{"compound": "MgIrZn2O6", "space_group": "R3", "system": "at 5 GPa", "method": "DFT-PBEsol", "DOS near E_F (about ±0.2 eV) [states/eV per atom]": 0.602}
{"compound": "cubic titanium trialuminide", "system": "biaxially strained by -1.5% in the (001) plane", "method": "DFT-PBEsol", "DOS near E_F (about ±0.2 eV) [states/eV per atom]": 0.585, "avg. Fermi velocity v_F [10⁵ m/s]": 5.188, "strain energy [meV per atom]": 5.531, "direction-averaged in-plane stress σ_ip (positive for tension) [GPa]": -3.623}
{"compound": "Hg8Ag", "space_group": "I4/mmm", "method": "DFT-PBEsol", "DOS near E_F (about ±0.2 eV) [states/eV per atom]": 0.307}
{"compound": "Sb2GaP2As", "space_group": "I4mm", "method": "OFR2", "DOS near E_F (about ±0.2 eV) [states/eV per atom]": 0.256}
{"compound": "TiSn2Te6", "space_group": "#12", "method": "TM", "DOS near E_F (about ±0.2 eV) [states/eV per atom]": 0.596}
{"compound": "HgPd2MgSr", "space_group": "#119", "method": "DFT-r2SCAN", "DOS near E_F (about ±0.2 eV) [states/eV per atom]": 0.356}
{"compound": "CaMnO2", "space_group": "P4/mmm", "system": "on the lattice of CaFeO2", "method": "DFT-r2SCAN", "DOS near E_F (about ±0.2 eV) [states/eV per atom]": 0.183, "avg. Fermi velocity v_F [10⁵ m/s]": 5.424, "spin polarization around the Fermi energy [%]": 13.41, "maximum atom-resolved spin moment [Bohr magnetons]": 3.507}
{"compound": "BiSnAg2Au", "space_group": "#156", "method": "r2SCAN+rVV10", "DOS near E_F (about ±0.2 eV) [states/eV per atom]": 0.414}
{"compound": "Pt3Zr2", "space_group": "#71", "system": "in the unit cell of Nb2Pt3", "method": "DFT-r2SCAN", "DOS near E_F (about ±0.2 eV) [states/eV per atom]": 0.704}
{"compound": "Au2Pd6Re", "space_group": "#12", "method": "r2SCAN-L", "DOS near E_F (about ±0.2 eV) [states/eV per atom]": 1.121}
{"compound": "C15b Laves phase Ni4MgCa", "method": "DFT (LDA)", "DOS near E_F (about ±0.2 eV) [states/eV per atom]": 1.073}
{"compound": "Pt2Ge3Se5", "space_group": "#166", "system": "at 12 GPa", "method": "AM05", "remark": "doubtful", "DOS near E_F (about ±0.2 eV) [states/eV per atom]": 0.392}
{"compound": "CoCu2Al4", "space_group": "C2/m", "method": "r2SCAN+rVV10", "DOS near E_F (about ±0.2 eV) [states/eV per atom]": 0.454}
{"compound": "SnCuNi2", "space_group": "#59", "method": "revTPSS", "DOS near E_F (about ±0.2 eV) [states/eV per atom]": 0.516}
{"compound": "ScNiGa", "space_group": "P-62m", "system": "+3% uniaxial strain along [1-100]", "method": "vdW-DF2", "DOS near E_F (about ±0.2 eV) [states/eV per atom]": 0.774}
{"compound": "CoTa2", "space_group": "#140", "system": "-0.8% uniaxial strain parallel to [001]", "method": "DFT-PBEsol", "remark": "doubtful: the average over energy may be far from the value at the Fermi level itself, and can even change the other way", "DOS near E_F (about ±0.2 eV) [states/eV per atom]": 0.817}
{"compound": "AuNi2La2", "space_group": "#65", "system": "biaxially strained by -2.4% in the (001) plane", "method": "LAK", "DOS near E_F (about ±0.2 eV) [states/eV per atom]": 0.775}
{"compound": "NiAs-type aluminium arsenide", "space_group": "#194", "system": "biaxially strained by -1% in the (0001) plane", "method": "mBEEF", "DOS near E_F (about ±0.2 eV) [states/eV per atom]": 0.152, "avg. Fermi velocity v_F [10⁵ m/s]": 7.353, "strain energy [meV per atom]": 2.525, "direction-averaged in-plane stress σ_ip (positive for tension) [GPa]": -2.086}
{"compound": "Sn2NiCoIn2", "space_group": "#160", "system": "biaxially strained by -0.8% in the (11-20) plane", "method": "DFT-PBEsol", "DOS near E_F (about ±0.2 eV) [states/eV per atom]": 0.562, "strain energy [meV per atom]": 1.320, "direction-averaged in-plane stress σ_ip (positive for tension) [GPa]": -1.384}
{"compound": "NiCo5Fe2", "space_group": "#139", "method": "BEEF-vdW", "DOS near E_F (about ±0.2 eV) [states/eV per atom]": 0.961, "spin polarization around the Fermi energy [%]": -69.05, "maximum atom-resolved spin moment [Bohr magnetons]": 2.676}
{"compound": "AlTi2C MAX phase", "system": "under biaxial strain of +4.5% in the (10-10) plane, other dimensions fixed", "method": "r2SCAN+rVV10", "DOS near E_F (about ±0.2 eV) [states/eV per atom]": 0.334}
{"compound": "Ir4MnNd2As3", "space_group": "#115", "method": "DFT-HSE06", "DOS near E_F (about ±0.2 eV) [states/eV per atom]": 0.305, "spin polarization around the Fermi energy [%]": 1.78, "maximum atom-resolved spin moment [Bohr magnetons]": 4.045}
{"compound": "Ga2TiZr5C2", "space_group": "#38", "method": "r2SCAN+SOC", "DOS near E_F (about ±0.2 eV) [states/eV per atom]": 0.665}
{"compound": "GaAgSc", "space_group": "#189", "method": "BEEF-vdW", "DOS near E_F (about ±0.2 eV) [states/eV per atom]": 0.607}
{"compound": "V5W4Nb", "space_group": "#123", "system": "in the unit cell of NbW4Mo5", "method": "DFT-PBEsol", "DOS near E_F (about ±0.2 eV) [states/eV per atom]": 1.105}
{"compound": "NbHfBa2O6", "space_group": "#225", "system": "biaxially strained by +3% in the (111) plane", "method": "MS2", "DOS near E_F (about ±0.2 eV) [states/eV per atom]": 0.251}
{"compound": "carbon bisulfide", "space_group": "#194", "method": "DFT (LDA)", "DOS near E_F (about ±0.2 eV) [states/eV per atom]": 0.563, "relative energy vs. the Pa-3 polymorph [meV per atom]": 1122}
{"compound": "GeBi2Se4", "space_group": "R-3m", "system": "+1.6% biaxial strain in the (0001) plane", "method": "OFR2", "DOS near E_F (about ±0.2 eV) [states/eV per atom]": 0.433}
{"compound": "InCdPdPt", "space_group": "#47", "method": "WC", "DOS near E_F (about ±0.2 eV) [states/eV per atom]": 0.400}
{"compound": "CuSc3O", "space_group": "#63", "method": "LDA (VWN)", "DOS near E_F (about ±0.2 eV) [states/eV per atom]": 0.890}
{"compound": "SnZnSr", "space_group": "#187", "method": "HSE03", "DOS near E_F (about ±0.2 eV) [states/eV per atom]": 0.357}
{"compound": "Pd2CoFe", "space_group": "#156", "method": "v2-sregTM", "DOS near E_F (about ±0.2 eV) [states/eV per atom]": 1.020, "avg. Fermi velocity v_F [10⁵ m/s]": 2.882, "spin polarization around the Fermi energy [%]": -66.78, "maximum atom-resolved spin moment [Bohr magnetons]": 2.854}